Calculated properties

crystal; space group; case; functional; remark; result
Zr₄PtGa₃; #25; V_Ga× center (site 2 of 3), cell size N_atoms = 32; HSE12s; -; density of electronic states g(E) within roughly 0.4 eV on either side of the Fermi level 0.596 states/eV per atom
ZnAl₂SeTe₃; #1; Se_Al× center (site 1 of 2), 35 atoms per supercell, pure elements as reference; r²SCAN; -; energy of formation 3.33 eV
ScAu₈Ga₂; #12; -; GGA-PBEsol; -; B0 131 GPa
Y3Sc2InN6; P4mm; -; RS-DDH; -; "computed maximum gap around the Fermi energy 1.074 eV; computed energy gap between occupied and unoccupied states 1.074 eV"
Zr₄Sn₂CN(112̄0) surface; #164; 6.6 Å thick; DFT-LDA; doubtful: it includes the strain energy of another functional's geometry; γ_surf 2.05 J/m2
HfTiCu₂Ge₄; #99; V_Hf× center, 32 atoms per supercell, pure elements as reference; DFT-LDA; doubtful: it includes the strain energy of another functional's geometry; energy of formation 3.73 eV
KAg₃ClF₅; #6; -; r²SCAN; doubtful: the cell and its end members may not have kept one structure; excess enthalpy over a mechanical mixture of Cmmm KAg₃Cl₆ and Cmmm KAg₃F₆ 17.86 meV atom⁻¹
Co2Ni3Cu; P-3m1; -; GGA-PBEsol; -; "density of electronic states g(E) within roughly 0.4 eV on either side of the Fermi level 1.221 states/eV per atom; DOS spin polarization near EF -62.06 %; polycrystalline shear modulus in the Voigt-Reuss-Hill approximation 101.3 GPa; isotropic Young's modulus in the Voigt–Reuss–Hill (VRH) scheme 264.0 GPa; elastic constant C11 396.2 GPa; elastic constant C12 161.6 GPa"
Co3RuCu2Al6; I4mm; -; r²SCAN; -; formation energy per atom -0.50 eV atom⁻¹
CuAu-type NbIr; -; Lu_Nb center, 1-in-16 replacement; r2SCAN+SOC; doubtful; substitution energy E_sub 0.12 eV
GeSi₂C₃; #8; -; HSE; -; "computed maximum gap around the Fermi energy 1.143 eV; computed energy gap between occupied and unoccupied states 1.143 eV"
CaPdNiP₂; -; (100) film, ≈8 Å thick, Ca → Ba substitution at the outermost Ca sites; HSE; -; computed E_gap 0.00 eV
MgRh3In2; P-3m1; -; HSE; -; density of electronic states g(E) within roughly 0.2 eV on either side of the Fermi level 0.198 states/eV per atom
Ga₄N₂PAs; #6; Mg_Ga center (site 1 of 4), 1-in-16 replacement; r²SCAN; -; substitution energy E_sub 0.20 eV
Na₂InGaSe₄; #82; -; PBEsol+D3(BJ); doubtful: it includes the strain energy of another functional's geometry; formation energy per atom -0.74 eV atom⁻¹
YNbSi; #139; -; PET-OMat-S (machine-learned potential); -; average volume per atom 20.7 Å3/atom